First-principles data

Within r2SCAN+U, BaCuO2(O2) in P-1 is found to have a free path beyond which half of the heat is carried at 300 K by the Boltzmann equation in r2SCAN+U of 23.7 nm and a share of the heat-carrying phonons' scattering that is by four-phonon collisions at 300 K by the Boltzmann equation in r2SCAN+U of 11.3 %.
BiMnGaO5 in P-1, no. 2 was studied in r2SCAN+U, where its free path beyond which half of the heat is carried at 300 K by the Boltzmann equation in r2SCAN+U equals 33.8 nm and its share of the heat-carrying phonons' scattering that is by four-phonon collisions at 300 K by the Boltzmann equation in r2SCAN+U equals 12.8 %.
MnSnGeO6 in P42nm, no. 102 was studied in r2SCAN+U, where its free path beyond which half of the heat is carried at 300 K by the Boltzmann equation in r2SCAN+U equals 89.2 nm and its share of the heat-carrying phonons' scattering that is by four-phonon collisions at 300 K by the Boltzmann equation in r2SCAN+U equals 2.6 %.
corundum-type Co4Nb2O9 was studied in r2SCAN+U, where its free path beyond which half of the heat is carried at 300 K by the Boltzmann equation in r2SCAN+U equals 32.7 nm and its share of the heat-carrying phonons' scattering that is by four-phonon collisions at 300 K by the Boltzmann equation in r2SCAN+U equals 9.0 %.